Computed values

Formula  Space group  System  Method  Result  measured
Ag2In2TiS4  P42/mcm  -  r2SCAN+rVV10  magnetization M 0.00 μB/atom  -
Ge2 Hg2 O7  No. 227  -  r2SCAN+rVV10  transport spin polarization (negative if minority spins dominate) -100 %; rms Fermi velocity 0.93 10⁵ m/s; minimum plasma frequency over all directions 1.06 eV; ρ × λ 43.4 10⁻¹⁶ Ω m²; ρ$_{0λ}$ along the optimal transport axis 43.4 10⁻¹⁶ Ω m²; ρλ figure of merit along the least favorable axis 43.4 10⁻¹⁶ Ω m²  -
Cs2 S1 Se1 Te1  No. 9  -  r2SCAN+rVV10  magnetization M 0.00 μB/atom  -
Fe1 Mn3 Rh6  No. 8  -  r²SCAN  largest local moment 3.79 μB; magnetization 0.68 T; absolute spin polarisation at the Fermi level 13 %; E(lowest non-FM order) − E(FM) -25 meV per magnetic atom  -
Cl2 Ni1 O6  No. 14  -  Boltzmann equation in the hybrid HSE06  off-diagonal fraction κ$_{OD}$/κ$_{L}$ at room temperature from phonon Boltzmann transport at the HSE06 level 15.00 %; mode-averaged relative phonon linewidth ⟨Γ/ω⟩ (HSE06 + BTE, 300 K) 3.80 %  -
Ba8Bi6O21  P-1  -  r²SCAN  mean atomic volume 16.9 Å³/atom  -
Al1 B1 O3  No. 15  -  r²SCAN  ΔH$_{f}$ -2.88 eV atom⁻¹  -
As1 K2 Li1 O4  No. 61  temperature: 300  Boltzmann equation in PET-MAD, on a structure that the potential relaxed and DFT didn't  coherence fraction κ$_{C}$/κ$_{L}$ at room temperature (MLIP, BTE) 52.00 %; fraction of the scattering of heat-carrying phonons arising from four-phonon (4ph) processes at room temperature in a Boltzmann transport calculation with a machine learning interatomic potential (MLIP) 14.0 %; phonon mean free path at which the normalized cumulative κ$_{L}$ reaches 0.5 (BTE with an MLFF, T = 300 K) 5.4 nm; aa component of the lattice thermal conductivity tensor at room temperature (phonon Boltzmann equation, ML interatomic potential) 0.97 W/m·K; BTE-calculated LTC along the b axis at room temperature using a machine-learning force field (MLFF) 0.62 W/m·K; lattice contribution to the c-axis thermal conductivity at room temperature from Boltzmann transport theory with a machine learning potential (MLP) 0.74 W/m·K  -
Mn3 Ni2 Zn1  No. 164  -  r²SCAN  mean atomic volume 12.9 Å³/atom  -
As1 Cs1 Sr2  No. 166  -  optB86b-vdW  magnetization M 0.00 μB/atom  -
Bi2Te3  R-3m  -  HSE06+D3  ΔH$_{f}$ -0.26 eV atom⁻¹  formation enthalpy = -78.24 kJ/mol (298 K)
ZnAl4ON4  P63mc  -  G₀W₀@r2SCAN  lowest direct E$_{g}$^QP (G0W0 from r2SCAN) 5.27 eV; offset of the smallest direct gap above the band gap in G0W0 starting from r2SCAN 0.00 eV  -